Computed values

r²SCAN+U shifted to the HSE06 gap gives CoGa(BO3)2 in #148 a refractive index at 589 nm (E ⊥ c) of 2.09 and a refractive index n in the crystallographic c direction at λ = 589 nm of 1.96.
r²SCAN+rVV10 shifted to the HSE06 gap gives ZnGa2Cl6 in #15 a b-axis refractive index at 589 nm of 1.84, a real part of the refractive index at 589 nm with the electric field 48° off the a axis of 1.86 and a n at 589 nm along the indicatrix axis 35° from the crystallographic c axis of 1.89.
r²SCAN+rVV10 shifted to the HSE06 gap predicts that K2CdBiH in #11 has a real part of the refractive index at 589 nm with the electric field 37° off the a axis of 3.00, a n at 589 nm along the indicatrix axis 19° from the crystallographic c axis of 3.69 and a b-axis refractive index at 589 nm of 4.45.
r²SCAN shifted to the HSE06 gap predicts that AcCuIO6 in #5 has a n at 589 nm along the indicatrix axis 6° from the crystallographic c axis of 1.84, a b-axis refractive index at 589 nm of 1.87 and a refractive index at 589 nm nearly normal to the bc plane of 1.93.
r²SCAN+rVV10 shifted to the HSE06 gap predicts that TbYNBr3 in #12 has a real part of the refractive index at 589 nm with the electric field 22° off the a axis of 2.11, a b-axis refractive index at 589 nm of 2.14 and a n at 589 nm along the indicatrix axis 54° from the crystallographic c axis of 2.18.
r²SCAN shifted to the HSE06 gap predicts that LiBaPuO3 in P21/m has a n at 589 nm along the indicatrix axis 33° from the crystallographic c axis of 2.12, a real part of the refractive index at 589 nm with the electric field 26° off the a axis of 2.20 and a n (λ = 589 nm, E at 26° to b) of 2.36.
r²SCAN+U+rVV10 shifted to the HSE06 gap gives KBaMnCl5 in C2/c a real part of the refractive index at 589 nm with the electric field 6° off the a axis of 1.61, a refractive index n for 589 nm light polarised almost normal to the a–b plane of 1.62 and a b-axis refractive index at 589 nm of 1.63.
r²SCAN+rVV10 shifted to the HSE06 gap predicts that PbHCl3 in #2 has a n at 589 nm along the indicatrix axis 34° from the crystallographic c axis of 1.89, a real part of the refractive index at 589 nm with the electric field 39° off the a axis of 1.96 and a n (λ = 589 nm, E at 30° to b) of 2.03.
r²SCAN+U shifted to the HSE06 gap gives SrCo2(AsO4)2 in #2 a n (λ = 589 nm, E at 11° to b) of 1.82, a n at 589 nm along the indicatrix axis 42° from the crystallographic c axis of 1.84 and a real part of the refractive index at 589 nm with the electric field 19° off the a axis of 1.86.
r²SCAN shifted to the HSE06 gap + SOC gives Ba3Al2Bi4 in #15 a refractive index n in the crystallographic c direction at λ = 589 nm of 3.72, a RI (589 nm, ⊥ bc plane) of 3.67 and a b-axis refractive index at 589 nm of 3.91.
r²SCAN+U shifted to the HSE06 gap gives Ba2YFeO5 in Cmc21 a refractive index n_a at 589 nm of 2.01, a b-axis refractive index at 589 nm of 1.99 and a refractive index n in the crystallographic c direction at λ = 589 nm of 1.96.
r²SCAN+U shifted to the HSE06 gap gives CoMnIO6 in #163 a refractive index at 589 nm (E ⊥ c) of 2.31 and a refractive index n in the crystallographic c direction at λ = 589 nm of 2.14.
r²SCAN+rVV10 shifted to the HSE06 gap predicts that NaB3H8 in Pmmn has a refractive index n_a at 589 nm of 1.60, a b-axis refractive index at 589 nm of 1.68 and a refractive index n in the crystallographic c direction at λ = 589 nm of 1.67.
r²SCAN shifted to the HSE06 gap predicts that CsSbO(OH)4 in #2 has a real part of the refractive index at 589 nm with the electric field 18° off the a axis of 1.63, a n(589 nm, E nearly ⊥ ac) of 1.64 and a n at 589 nm along the indicatrix axis 8° from the crystallographic c axis of 1.65.
r²SCAN shifted to the HSE06 gap gives Rb3Bi2PaO9 in #164 a refractive index at 589 nm (E ⊥ c) of 2.35 and a refractive index n in the crystallographic c direction at λ = 589 nm of 2.56.
r²SCAN shifted to the HSE06 gap predicts that NaLaMgTeO6 in #11 has a refractive index n in the crystallographic c direction at λ = 589 nm of 1.89, a b-axis refractive index at 589 nm of 1.90 and a RI (589 nm, ⊥ bc plane) of 1.91.